Calculated properties

At the r2SCAN, with a whole hole level, Cu2N4H12SO4 (P-421c) (element: O, hole: whole) shows a first inflection of the O K edge with a whole hole of 535.1 eV, a first peak of the O K edge with a whole hole of 536.4 eV, a cross-section at the first peak of the O K edge with a whole hole of 2.225 Mb and a tallest peak of the O K edge with a whole hole of 536.4 eV.